Computed values

| formula | space group | method | cell volume per atom [Å³/atom] |
|---|---|---|---|
| Ir5PTi | P4/mmm | DFT (PBEsol) | 14.2 |